Simulation summary

formula, symmetry, case, method, "difference between the highest and lowest coefficients of linear thermal expansion along the lattice axes over 300–1200 K, from molecular dynamics with a universal machine-learning interatomic potential [ppm/K]"
Zn3BeTe4, I-42m, temperature: 1200, PET-MAD, 0.3